Calculated properties

Li2ZnGeS4 (space group Pc) by r²SCAN -> mean Bader atomic volume of lithium 3.7 Å3, mean Bader atomic volume of zinc 13.3 Å3, mean Bader atomic volume of germanium 12.8 Å3, mean Bader atomic volume of sulfur 31.7 Å3
Sr₆ZnRu₂O₁₂ (space group C2/m) by r²SCAN -> electron effective mass along b 6.1 m₀, electron m* at 7° relative to the c axis 18 m₀
Rb₄P₂Se₆·4H₂O (space group Pnnm) by r²SCAN+SOC -> spin splitting of the valence band 0.00 meV, valence-band spin-splitting strength α_v 0.00 eV Å, energy separation of the spin-split conduction bands 0.00 meV, conduction band spin splitting parameter α_c 0.00 eV Å
C₂₂H₁₉CuN₃O₅S (space group P1) by r²SCAN+rVV10 -> valence-band separation E_v1 − E_v2 within the VBM spin channel 0.32 eV, absolute VBM↑–VBM↓ separation 0.15 eV
Rb₃(CO₃)F (space group R3̄c) by HSE06 -> calculated electronic band gap 5.4 eV
Zn₁₂In (space group I4/mmm) by r²SCAN -> resistivity–mean free path product along the worst axis 9.23 ×10⁻¹⁶ Ω m²
FeNi4 (space group Immm) by r²SCAN -> color coordinate L* 85, a* 0.00, colour coordinate b* -1, chroma (C*_ab) 1
Zn₂In₃Ga₄ (space group C2/m) by r²SCAN -> elastic tensor component C44 10.9 GPa, elastic tensor component C55 9.1 GPa, elastic tensor component C66 9.1 GPa, elastic tensor component C15 -7.2 GPa, elastic tensor component C25 -6.1 GPa, elastic tensor component C35 3.4 GPa
Zr₄Ir₂N (space group Fd3̄m) by r²SCAN -> mean atomic volume 17 Å³ per atom
Sr₂Ag₄SnBi₃ (space group P4̄m2) by r²SCAN+rVV10 -> shortest Ag–Bi bond length 2.76 Å, shortest Ag–Sn bond length 2.90 Å, shortest Sr–Bi bond length 3.56 Å
Sr₃Au₂In₇ (space group R3̄m) by r²SCAN -> plasma energy 4.90 eV, rms Fermi velocity ⟨v_F²⟩^(1/2) 7.48 ×10⁵ m/s, ρ_0 × λ 16.5 ×10⁻¹⁶ Ω m², lowest plasma frequency ω_p 4.14 eV, largest intraband plasma frequency 5.23 eV, resistivity scaling figure of merit ρλ for the best axis 14.6 ×10⁻¹⁶ Ω m²
K₄BeO₃ (space group P1̄) by r²SCAN -> electron effective mass m* 0.54 m₀
Sr₂In₂Ge₃ (space group C2/m) by r²SCAN -> shortest Ge–Ge distance 2.43 Å, shortest In–Ge bond length 2.72 Å, shortest Sr–Ge bond length 3.17 Å
MgAl₆O₁₀ (space group Cm) by HSE06 -> calculated electronic band gap 4.7 eV
CuBr₂ (space group C2/m) by r²SCAN+rVV10 -> shortest Cu–Br bond length 2.40 Å
Li5NiF8 (space group Cmmm) by HSE06 -> calculated electronic band gap 3.3 eV